Computed values

HSE06+SOC predicts that CuAu-ordered CuInS2 in P-4m2 has an intrinsic carrier density at 600 K of 5e+14 cm^-3 and an intrinsic carrier density at 900 K of 3.9e+16 cm^-3.
r2SCAN+SOC gives tetragonal SrTe2 in I4/mcm (remark: The undoped crystal's own electrons and holes change the coefficient by 10 μV/K or more up to 10¹⁸ per cm³ at 600 K and up to 10¹⁹ at 900 K, and the second set's often at heavier doping and lower temperature too. Those values, of which some even have their sign reversed, hang on the gap, and on giving electrons and holes the same relaxation time. r2SCAN usually makes a gap too narrow. HSE06 gives these bands a gap of 0.84 eV) an intrinsic carrier density at 300 K of 1.8e+15 cm^-3, an intrinsic carrier density at 600 K of 7.1e+17 cm^-3 and an intrinsic carrier density at 900 K of 7e+18 cm^-3.
r2SCAN+SOC gives HfZr2Pt4Sb4 in I-42m (remark: The undoped crystal's own electrons and holes change the coefficient by 10 μV/K or more up to 10¹⁸ per cm³ at 900 K, and the second set's often at heavier doping and lower temperature too. Those values hang on the gap, and on giving electrons and holes the same relaxation time. HSE06 gives these bands a gap of 1.15 eV) an intrinsic carrier density at 600 K of 6.1e+15 cm^-3 and an intrinsic carrier density at 900 K of 3.2e+17 cm^-3.
r2SCAN+SOC predicts that trigonal BaSi2 in P-3m1 (remark: The undoped crystal's own electrons and holes change the coefficient by 10 μV/K or more up to 10²¹ per cm³ at 300 K, up to 10²¹ at 600 K and up to 10²¹ at 900 K, and the second set's often at heavier doping and lower temperature too. Those values, of which some even have their sign reversed, hang on the overlap, and on giving electrons and holes the same relaxation time. r2SCAN can close a real gap. HSE06 gives these bands no gap) has an intrinsic carrier density at 300 K of 1.6e+21 cm^-3, an intrinsic carrier density at 600 K of 1.7e+21 cm^-3 and an intrinsic carrier density at 900 K of 1.7e+21 cm^-3.